Task: estimate the PBEsol+D3 result for a sheet of InBi2SbS6 (remark: doubtful: it includes the strain energy of another functional's geometry).
Answer: formation enthalpy -0.41 eV/atom

Task: estimate the PBE result for δ-Al3Pd2 (remark: doubtful: it includes the strain energy of another functional's geometry).
Answer: formation enthalpy -0.76 eV/atom

Task: estimate the PET-OMAD-S (machine-learned potential) result for Al8CaBa [No. 12] (remark: doubtful).
Answer: formation enthalpy -0.19 eV/atom

Q: What does MACE-MPA-0 (machine-learned potential) give for Ba3In2O3Se3 [Imm2]?
A: The formation enthalpy is -1.65 eV/atom.

Q: What does MACE-MPA-0 (machine-learned potential) give for VPd4Si [No. 59] (remark: not the ground state)?
A: The formation enthalpy is -0.33 eV/atom.

Q: What does r2SCAN give for Mg2GeSnO6 [No. 146]?
A: The formation enthalpy is -2.31 eV/atom.

Task: estimate the revPBE result for TaW3 [Fm-3m].
Answer: formation enthalpy -0.08 eV/atom

Task: estimate the PBEsol result for In2B4NSb5 [P3m1].
Answer: formation enthalpy 0.51 eV/atom

Task: estimate the PBE result for SiIn [Fm-3m].
Answer: formation enthalpy 0.43 eV/atom

Q: What does PBEsol give for NbMoN2 [Imm2]?
A: The formation enthalpy is -0.98 eV/atom.

Q: What does PBE give for TiSnMg2O6 [No. 25]?
A: The formation enthalpy is -2.25 eV/atom.

Q: What does PBEsol give for PtCoGeSi [No. 31]?
A: The formation enthalpy is -0.54 eV/atom.

Task: estimate the LDA result for WMoS2Te2 [P3m1].
Answer: formation enthalpy -0.58 eV/atom

Q: What does MS2 give for Ni6FeMn [No. 123] (remark: doubtful: it includes the strain energy of another functional's geometry)?
A: The formation enthalpy is -0.15 eV/atom.

Task: estimate the LDA result for GaIn2SeS3 [No. 156] (remark: doubtful: it includes the strain energy of another functional's geometry).
Answer: formation enthalpy -0.53 eV/atom

Task: estimate the PBEsol result for AlGa2P3 [No. 9].
Answer: formation enthalpy -0.45 eV/atom